DFT results

ωB97X-D3(BJ) run on intermediate of the gas-phase reaction Ru(C2H5)Cp(CO)2 + HOSiH2OSiH2OH → Ru(OSiH2OSiH2OH)Cp(CO)2 + C2H6, singlet, whose only reacting bonds are the old Ru-C and the old H-O and the new H-C; path: proton relay through the neighboring OH; second reactant: a molecular model of a pair of neighbouring silanols; surface modeled: silica finished: Ru-O distance (bond that the reaction forms) = 4.10 Å, Ru-O Mayer bond order (bond that the reaction forms) = 0.00, H-C distance (bond that the reaction forms) = 1.15 Å, H-C Mayer bond order (bond that the reaction forms) = 0.69, H-O distance (bond that the reaction forms) = 1.65 Å, H-O Mayer bond order (bond that the reaction forms) = 0.16
ωB97X-V run on reactant complex of the gas-phase abstraction Ru(C6H6)(chd) + O → Ru(cyclo[CH2CHCHCHCHCH])(C6H6) + OH, triplet; chd: 1,3-cyclohexadiene finished: Ru-O distance (additional bond between the two reactants) = 1.72 Å, Ru-O Mayer bond order (additional bond between the two reactants) = 1.66, total Hirshfeld charge on the first reactant's atoms = 0.43 e, net spin population on the first reactant's atoms = 1.51